Computed values

Within RPBE, cadmium sulphide in F4̄3m (in shear on (111) along [11-2], other stresses relaxed) is found to have a true shear stress (at 1.4% shear strain) of 0.18 GPa, a true shear stress (at 3.5% shear strain) of 0.42 GPa, a true shear stress (at 7% shear strain) of 0.78 GPa, a true shear stress (at 10.5% shear strain) of 1.10 GPa, a true shear stress (at 14% shear strain) of 1.37 GPa and a true shear stress (at 17.5% shear strain) of 1.61 GPa.

H/Rh(100) (single adatom) was studied in r2SCAN+rVV10 (remark: the program warned about an electronic state), where its distance to the nearest Rh atom (at the easiest hop's saddle) equals 1.84 Å, its height above the clean surface's outermost atom (at the easiest hop's saddle) equals 0.77 Å, its Bader charge (at the easiest hop's saddle) equals -0.17 e and its magnitude of its Hirshfeld spin moment (at the easiest hop's saddle) equals 0.00 μB.

A C atom (in C2H5Zn; bonded to 3 H and C) of the adsorbed product of the step ZnEt2 → ZnEt* + Et* on uncovered (111) face of nickel (coverage 1.20 per nm²) was studied in RPBE ΔSCF on r2SCAN+rVV10 geometries (remark: its lab check passed, but had no case like this; the product may have lower forms; the hole is probably overscreened in this small cell; a charge-transfer final state, so the main line may lie higher), where its core-level C 1s binding energy (from the Fermi level, calibrated to one measured line) equals 284.36 eV.

Within TASK on r2SCAN geometries, the P-4m2 phase of InAlP₂ with silicon substituted for 6.25% of its aluminum atoms (6.8×10²⁰ dopants per cm³) (ordered alloy, periodic array of neutral dopants, at the undoped r2SCAN lattice, no spin-orbit coupling) (remark: the same calculation in HSE06 missed its lab check) is found to have an optical effective mass (undoped host with as many electrons in rigid bands) of 0.470 m_e and a unscreened plasma energy (undoped host with as many electrons in rigid bands) of 1.41 eV.

A substitutional tantalum impurity at the titanium site (Ta_Ti) in rutile (titanium dioxide) (charge 0, spin 1/2, about C2v symmetry, nucleus: O with 3 Ti at 1.86 to 2.03 Å, 2.03 Å from the atom with the most spin, mean of 2 alike, the lower in isotropic coupling's size of 2 such) was studied in hybrid DFT (HSE06) (remark: the defect's images may have set the spin's place), where its isotropic ¹⁷O hyperfine coupling a equals 6.03 MHz, its axial ¹⁷O hyperfine coupling b (A∥ = a + 2b) equals -2.68 MHz, its net spin on the atom (in its Voronoi cell) equals 0.014 electrons, its net s spin on the atom (in its PAW sphere) equals -0.001 electrons and its net p spin on the atom (in its PAW sphere) equals -0.008 electrons.

Randomly distributed substitutional Cl on Si sites in titanium disilicide in Fddd (2.9 per 100 lattice sites, or 4% of the Si sites) was studied in LDA on PBEsol geometries, where its density of states at the Fermi level equals 0.30 states/(eV atom).

Within DFT (r2SCAN), a substitutional nickel impurity at the zinc site (Ni_Zn) in zinc blende ZnS in F4̄3m (net spin 2 μB at charge 0 and 1 μB at charge -1) (remark: such values missed their lab check) is found to have a relaxation energy (charge 0, from the geometry of charge -1) of 0.25 eV, a Huang Rhys factor (charge 0, from the geometry of charge -1) of 11, an effective phonon energy (charge 0, along the 0/-1 configuration coordinate) of 19 meV, a relaxation energy (charge -1, from the geometry of charge 0) of 0.24 eV, a Huang Rhys factor (charge -1, from the geometry of charge 0) of 10 and an effective phonon energy (charge -1, along the 0/-1 configuration coordinate) of 19 meV.

Within DFT (r2SCAN), the aluminum-aluminum pair (Al_Si–Al_Si) in β-silicon nitride (in its lowest form at each charge) (remark: not checked against measurements) is found to have a lowest principal value of the elastic dipole (positive if it expands the crystal) (charge 0) of 0.3 eV, a middle principal value of the elastic dipole (positive if it expands the crystal) (charge 0) of 14.3 eV and a highest principal value of the elastic dipole (positive if it expands the crystal) (charge 0) of 18.0 eV.

Within PBE0-D3(BJ)/SMD//B3LYP-D4, B–O bond cleavage in the borosilicate glass cluster model [BF₃-OSiH₃]⁻ by OH⁻ in aqueous solution (3 further explicit waters, etchant at 1 mol/L, direct path with no adduct) (remark: this method missed its lab check; the change with temperature is unreliable; continuum solvation is poor at so high a charge) is found to have a log10 of the Eyring rate per bond in s⁻¹ (80 °C, 1 mol/L of etchant) of -17.8.

Within r2SCAN+rVV10 with PBEsol's Born charges and ε∞, anatase TiO₂ co-doped with 1 Be and 2 Sb on Ti sites per 16 formula units (lowest arrangement found, stress-free, space group P1, the ideal anatase cell's axes a ≤ b, single domain at 0 K and fixed strain) (remark: this method missed its lab check; the cell is polar, so this may be a frozen ferroelectric's response) is found to have a permittivity between fields of ±1 MV/cm (along a) of 48.6, a polarization induced by 1 MV/cm (along a, in the stiffer sense) of 4.16 μC/cm², an energy density stored at 1 MV/cm (along a, in the stiffer sense) of 2.04 J/cm³, a polarization induced by 1 MV/cm (along a, in the softer sense) of 4.26 μC/cm² and an energy density stored at 1 MV/cm (along a, in the softer sense) of 2.10 J/cm³.

The F PKA in aluminium fluoride (α-AlF3 structure, bonded to 2 Al, 176-atom cell at 0 K, kicked along [-0.58 -0.37 0.94 1], 82° from pointing at a bonded neighbour, on a line that passes 0.9 Å from the F atom 2.8 Å ahead, one trajectory after a recoil of 18.8 eV) was studied in r2SCAN molecular dynamics, where its potential energy over the perfect crystal's (at 3.26 fs) equals 0.63 eV, its potential energy over the perfect crystal's (at 4.07 fs) equals 0.98 eV, its potential energy over the perfect crystal's (at 6.54 fs) equals 2.52 eV, its potential energy over the perfect crystal's (at 9.08 fs) equals 4.83 eV, its potential energy over the perfect crystal's (at 13.71 fs) equals 9.67 eV and its potential energy over the perfect crystal's (at 21.17 fs) equals 7.65 eV.

A nitrogen antisite on the boron site (N_B) in boron nitride in F4̄3m (net spin 0 μB at charge 0 and 1 μB at charge -1) was studied in DFT (r2SCAN), where its mass-weighted displacement ΔQ between the charge states (0/-1) equals 1.87 amu^½ Å and its largest displacement of an atom between the charge states (0/-1) equals 0.32 Å.

Within r2SCAN+rVV10, the reaction CaI* + F* → Ca vacancy + CaFI(g) at a top Ca atom (originally bonded to 7 F) on CaF₂(111) surface (1.52 nm² cell) (remark: not checked against measurements) is found to have a desorption energy of the etch product of 6.38 eV.

Within DFT (PBEsol), Lu-doped tetragonal (P42/nmc) HfO₂ with Lu on 6.25% of cation sites and compensating vacancies on 1.56% of O sites (clamped to the polar phase's (111) plane at 0% biaxial strain, in its own lowest orientation, one quasi-random Hf30Lu2O63 cell) (remark: not checked against measurements) is found to have a shortest edge of the pseudocubic cell of 5.063 Å, a middle edge of the pseudocubic cell of 5.070 Å and a longest edge of the pseudocubic cell of 5.155 Å.

Within r2SCAN+rVV10, the band of the O-Si stretch of SiH bonded to Hf and two O (one mode per cell) at the reacting site after the step O-H* + SiH3(NSi2H6) → O-SiH3* + disilazane on hydroxylated monoclinic HfO2(-111), with 2.3 terminal OH and 2.3 bridging OH per nm² (1.3 nm² cell) (remark: such values missed their lab check in r2SCAN+rVV10; the product may have lower forms) is found to have a harmonic wavenumber of 736 cm-1 and a harmonic wavenumber with D in place of H of 733 cm-1.

Within PBEsol on HSE06 geometries, the zinc-vacancy pair (Zn_Al–v_O) in α-aluminum oxide (charge 0, spin 1/2, about C1 symmetry, nucleus: Zn with 4 O at 1.96 to 2.17 Å, part of the defect and with the most spin) is found to have a quadrupole coupling eQVzz/h of ⁶⁷Zn of 26.4 MHz and a net spin on the atom (in its Voronoi cell) of 0.257 electrons.

Within hybrid DFT (HSE06), Se on Si's site near the interface of pseudomorphic Si0.75Ge0.25 on Si(001) (2.1 Å into the Si0.75Ge0.25 from interface 1, at a site bonded to 4 Si) (remark: one site in one model; this method missed its lab check) is found to have a vertical level above valence band of Si0.75Ge0.25 (charge +2 to +1) of 0.33 eV, a relaxation energy after the vertical transition (charge +2 to +1) of 0.03 eV, a vertical level above valence band of Si0.75Ge0.25 (charge +1 to +2) of 0.27 eV, a relaxation energy after the vertical transition (charge +1 to +2) of 0.03 eV and a mass-weighted displacement ΔQ between the charge states (+2/+1) of 0.6 amu^½ Å.

gaseous Ta(N(CH3)2)4(CH3O) was studied in ωB97X-D3(BJ), where its dipole moment equals 1.33 D.

Within hybrid DFT (HSE06), interstitial O near the interface of amorphous Al2O3 on amorphous InGaZnO4 (6.0 Å into the amorphous InGaZnO4 from interface 2, bonded to 2 O at charge +2, bonded to 1 Ga + 3 In + 1 Zn at charge -2) (remark: one site in one model; includes a wider rearrangement of the stack; the defect moves or rebonds away from this site; not converged with the cell's size; this method missed its lab check; includes rebonding) is found to have a mass-weighted displacement ΔQ between the charge states (+2/0) of 27.6 amu^½ Å.

diffusion of Si along the (112̄1)[11̄00] symmetric tilt GB in hcp Ru was studied in DFT (r2SCAN) (remark: this method missed its lab check), where its energy of the substitutional Si above the most stable state of Si there equals 0.00 eV and its energy of the pair of substitutional Si and a vacancy on Ru sites above the most stable state of Si there equals 1.68 eV.

Within HSE06 on r2SCAN+rVV10 geometries, polar orthorhombic (Pca21) Hf0.25Zr0.75O2 with Ca on 3.12% of the cation sites and compensating vacancies on 1.56% of the O sites (stress-free, one quasi-random Zr24Hf7CaO63 cell, uniform polarization reversal with the polar and spacer layers swapping roles) (remark: not checked against measurements) is found to have a switching barrier of 44.7 meV per formula unit.

Within optB88-vdW//rev-vdW-DF2, NH₂NH* on Ir(111) with C5H5 preadsorbed at 1.9 nm⁻² (1.61 nm² cell) (remark: the same calculation in rev-vdW-DF2 missed its lab check on clean surfaces; the layer has a lower arrangement that the search missed) is found to have a formation energy (against NH3(g) and H2(g)) of 0.84 eV.

A substitutional manganese impurity at the aluminum site (Mn_Al) in Al7 N8 Sc1 in Cm (an ordered alloy, on the 2a site with 4 N neighbours at a mean 1.91 Å) was studied in hybrid DFT (HSE06), where its distance from the Mn atom to its nearest neighbour, N (charge -1) equals 2.05 Å and its displacement of the Mn atom from the lattice site (charge -1) equals 0.04 Å.

Within DFT (r2SCAN), Ti substituting for Si at the Σ5 (310)[001] symmetric tilt grain boundary in fluorite CoSi2 (most stable site, one solute atom per 0.89 nm²) is found to have a shortest Ti-Si distance from the solute of 2.51 Å, a shortest Ti-Co distance from the solute of 2.51 Å, a Bader charge of the Ti solute of 1.38 e, a Hirshfeld magnetic moment of the Ti solute of 0.00 μB and a Voronoi volume of the Ti solute of 14.4 Å³.

A Zn atom (bonded to 3 O and 1 H; to 4 O without the defect; 1.67 Å from the defect) at an O vacancy with one H 2.3 Å away (charge -1; as H on metal; the missing O was bonded to 1 In and 4 Zn; the metals nearest to the vacant site are Zn at 1.5 Å, Zn at 1.7 Å, Zn at 2.0 Å, Zn at 2.4 Å and In at 2.4 Å) in amorphous In-Zn oxide (In:Zn = 1:5) was studied in LAK on r2SCAN geometries (remark: such values missed their lab check; a learned potential made the glass; it may ionize in a larger cell; metals trap two of the electrons, and in HSE06 such forms are almost never as stable as charge +1), where its quadrupole coupling C_Q of ⁶⁷Zn equals 20.2 MHz.

Within r2SCAN on HSE06 geometries, the fluorine-iron pair (F_O–Fe_Ga) in β-gallium(III) oxide (charge 0, spin 2, on the O site with 3 Ga at a mean 1.91 Å and the Ga site with 6 O at a mean 2.00 Å, about C1 symmetry, nucleus: O with 2 Ga at 1.81 to 1.82 Å and 1 Fe at 1.98 Å, 1.98 Å from the atom with the most spin) is found to have a quadrupole coupling eQVzz/h of ¹⁷O of 5.78 MHz and a net spin on the atom (in its Voronoi cell) of 0.075 electrons.

Within ωB97M-V//ωB97X-D3(BJ), the gas-phase dissociation Co(CO)2(NO)(NMe3) → Co(CO)2(NO) + NMe3 (remark: not checked against measurements; spin-contaminated) is found to have a bond dissociation energy at 0 K of 1.09 eV.

An O atom (of a hydroxyl; neighbours Ga at 1.94 Å (which has 4 O), In at 2.29 Å (5 O), In at 2.35 Å (6 O); H at 0.978 Å; 0.98 Å from the defect) at interstitial H (charge +1; as a hydroxyl; nearest metals Ga at 2.4 Å, In at 2.6 Å, In at 2.7 Å, In at 3.4 Å and In at 3.6 Å) in amorphous In-Ga mixed oxide with a molar In-to-Ga ratio of 3:1 (1 eV broadening, energy scale calibrated to ZnO's measured peak) was studied in r2SCAN with half a core hole (remark: not checked against measurements; a learned potential made the glass), where its peak cross-section of the O K-edge absorption (1st of 3 peaks) equals 1.50 Mb, its peak cross-section of the O K-edge absorption (2nd of 3 peaks) equals 1.21 Mb and its peak cross-section of the O K-edge absorption (3rd of 3 peaks) equals 0.64 Mb.

Within hybrid DFT (HSE06), a substitutional magnesium impurity at the scandium site (Mg_Sc) in bixbyite scandia (on the Sc site with 6 O neighbours at a mean 2.12 Å, net spin 1 μB at charge 0 and 0 μB at charge -1, in a metastable form at charge 0) (remark: the same atoms are lower as another defect; the host itself traps this carrier about as well) is found to have a transition level above valence band (0/-1) of 0.60 eV and a transition level below conduction band (0/-1) of 5.11 eV.

H_i near the Al₂SiO₅/GaN(0001) interface (0.3 Å into the GaN from interface 2, the N face, (000-1), of GaN against Al2SiO5, bonded to 1 N at charge +1, bonded to 1 Si at charge -1) was studied in TASK (remark: one site in one model; the same calculation in HSE06 missed its lab check), where its transition level above valence band of GaN (+1/-1) equals 2.66 eV.

the reaction AlCpCl* → Al(Cp)* + Cl* on Al-terminated NiAl(100) was studied in RPBE//rev-vdW-DF2 (remark: an adsorbate's ring lies on the surface, and has nearly left its metal), where its activation barrier from the adsorbed reactant equals 0.41 eV.

A neutral Si atom on Sb's site in clean GaSb(110) (1.58 nm² cell) was studied in HSE06-D3(BJ)//r2SCAN+rVV10 (remark: r2SCAN+rVV10 missed its lab check; its electronic state is in doubt), where its segregation energy from the sixth atomic layer to the top atomic layer (negative if favourable) equals 0.17 eV, its segregation energy from the sixth atomic layer to the second atomic layer (negative if favourable) equals -0.03 eV, its segregation energy from the sixth atomic layer to the third atomic layer (negative if favourable) equals 0.04 eV and its segregation energy from the sixth atomic layer to the fourth atomic layer (negative if favourable) equals -0.03 eV.